Computed values

dried amorphous SiO2, with strained, exposed Si and 1.4 free OH per nm², reaction O-H* + Ru(tmm)(CO)3 → O-Ru(CO)3(tmm·H)* (Ru(tmm)(CO)3 = tricarbonyl(trimethylenemethane)ruthenium), 1.45 nm² cell
functional: optB88-vdW//r²SCAN+rVV10
remark: r2SCAN+rVV10 missed its lab check on barriers; a lower path may exist; one patch of a glass that a learned potential made; the saddle covers only part of the step; the saddle may be that of another motion; the slab has a lower form
transition-state energy relative to the adsorbed state: 0.84 eV
TS energy relative to separated reactants: -0.05 eV

Si(111) with one Cl on each top Si atom, etch step (*Si)SiCl3 + *Si-Cl → *Si-*Si + SiCl4(g), where the two that stay were already bonded before the step (SiCl4 leaving, with a neighbour's Cl; once the site has reacted with 2 HCl), 1.15 nm² slab cell
functional: r²SCAN+rVV10
remark: this method missed its lab check on barriers; includes the strain of a crowded layer
barrier height: 0.43 eV
reverse barrier from the adsorbed products: 0.97 eV